compound; space group; method; result
AsCoOSm; No. 129; DFT (r2SCAN); "shortest Sm–O distance 2.29 Å; shortest Co–As distance 2.30 Å"
CaMgBi2; I4/mmm; r²SCAN+rVV10; "shortest Mg–Bi distance 2.97 Å; smallest bismuth–bismuth separation d_min 3.21 Å; shortest Ca–Bi distance 3.39 Å"
Ga4HoTi2; No. 139; DFT (r2SCAN); "smallest gallium–gallium separation d_min 2.59 Å; smallest titanium–titanium separation d_min 2.77 Å; shortest Ho–Ga distance 2.87 Å"
LaPt3Sn; I4mm; DFT (r2SCAN); "shortest Pt–Sn distance 2.58 Å; shortest La–Pt distance 3.07 Å"
BaCaO6Zr2; No. 65; DFT (r2SCAN); "shortest Zr–O distance 2.07 Å; shortest Ca–O distance 2.62 Å; shortest Ba–O distance 2.69 Å"
Ca3ZnGa2; Cmmm; DFT (r2SCAN); "shortest Ca–Ga distance 3.15 Å; shortest Ca–Zn distance 3.16 Å"
Cl6MgMnNa2; No. 146; r²SCAN+U; "shortest Mg–Cl distance 2.49 Å; shortest Mn–Cl distance 2.52 Å; shortest Na–Cl distance 2.73 Å"
Na8O18Si7; No. 166; DFT (r2SCAN); "shortest Si–O distance 1.57 Å; shortest Na–O distance 2.21 Å"
In3SnY2; No. 25; DFT (r2SCAN); "smallest indium–indium separation d_min 2.86 Å; shortest In–Sn distance 2.90 Å; shortest Y–In distance 3.34 Å"
CrMnTa; No. 74; DFT (r2SCAN); "smallest chromium–chromium separation d_min 2.41 Å; shortest Cr–Mn distance 2.44 Å; shortest Ta–Cr distance 2.84 Å"
Al9LaMn2; No. 191; DFT (r2SCAN); "shortest Mn–Al distance 2.32 Å; shortest La–Al distance 3.50 Å"
Br7CeTl3; No. 8; r²SCAN+rVV10; "shortest Ce–Br distance 2.79 Å; shortest Tl–Br distance 3.07 Å"
Pb2ZnO2Cl2; C2/m; r²SCAN+rVV10; "shortest Zn–O distance 1.88 Å; shortest Pb–O distance 2.34 Å; shortest Zn–Cl distance 2.69 Å"
Br6GaK2Sc; No. 148; r²SCAN+rVV10; "shortest Sc–Br distance 2.65 Å; shortest Ga–Br distance 3.02 Å; shortest K–Br distance 3.26 Å"
CuGe2LaZn; No. 119; DFT (r2SCAN); "shortest Cu–Ge distance 2.51 Å; shortest Zn–Ge distance 2.51 Å; shortest La–Ge distance 3.27 Å"
C18H28F6O6Zn; No. 2; r²SCAN+rVV10; "shortest H–O distance 0.98 Å; shortest H–C distance 1.08 Å; shortest C–O distance 1.25 Å; shortest C–F distance 1.34 Å; smallest carbon–carbon separation d_min 1.38 Å; shortest Zn–O distance 2.02 Å"
Na4InNp3S8; R-3m; DFT (r2SCAN); "shortest In–S distance 2.71 Å; shortest Np–S distance 2.79 Å; shortest Na–S distance 2.91 Å"
AcCuZnP2; P3m1; DFT (r2SCAN); "shortest Zn–P distance 2.38 Å; shortest Cu–P distance 2.46 Å; shortest Ac–P distance 3.01 Å"
Ge4Pt2Y3; No. 12; DFT (r2SCAN); "shortest Pt–Ge distance 2.41 Å; shortest Y–Pt distance 3.09 Å; shortest Y–Ge distance 3.10 Å"
beta-gallium oxyhydroxide; -; DFT (r2SCAN); "shortest O–H distance 1.01 Å; shortest Ga–O distance 1.93 Å"
Cl3H2K; No. 15; DFT (r2SCAN); "shortest H–Cl distance 1.37 Å; shortest K–Cl distance 3.12 Å"
NiPtAs4; P21/c; DFT (r2SCAN); "shortest Ni–As distance 2.39 Å; shortest Pt–As distance 2.49 Å"
Sr2MnPt3Sn4; P-4m2; DFT (r2SCAN); "shortest Pt–Sn distance 2.68 Å; shortest Mn–Sn distance 2.73 Å; shortest Sr–Sn distance 3.49 Å"
CoMnO4; No. 2; r²SCAN+U; "shortest Co–O distance 1.82 Å; shortest Mn–O distance 1.87 Å"